Calculated properties

Crystal, Symmetry, System, Functional, Remark, Result
Ti3Te, -, "(111) surface slab, ~7 Å thick, outermost Ti replaced by Sn", MS1, -, E_vac − E_F 3.86 eV
Hg2CuTi-type Mn2CoGe(110) slab, -, 6.0 Å thin film, PBEsol, "doubtful: the run may have ended in a false, metastable or unconverged electronic or spin state", total magnetic moment per atom 1.17 μ_B/atom
Sr, Im-3m, "(111) surface, 10.8 Å film", PBEsol+D3(BJ), doubtful: it includes the strain energy of another functional's geometry, γ_surf 0.56 J/m²
ZrTiPt2Si2, R3m, -, r²SCAN, -, length of lattice vector a 4.228 Å; length of lattice vector c 20.84 Å